Simulation summary

We ran r²SCAN+rVV10 on CrO3 (Amm2) and found that its distance to the next valence band is 0.44 eV.

When dichromium pentoxide (Cmcm) is calculated with HSE06 hybrid DFT, the calculated band gap is 3.0 eV.

We ran r2SCAN meta-GGA on PtAu (R-3m) and found that its bulk modulus is 210 GPa.

We ran r2SCAN meta-GGA on HfP2 (I4/mcm) and found that its states at Fermi level with spin-orbit coupling is 0.13 per eV per atom and its cohesive energy with spin-orbit coupling is 5.28 eV/atom.